HgZn2S3 (P6_3mc) / HSE06 / formation energy per atom -0.67 eV per atom
Zr3TaSi4 (Pm) / LDA / electronic DOS in a window of about ±0.2 eV centered on the Fermi energy 0.390 states/eV per atom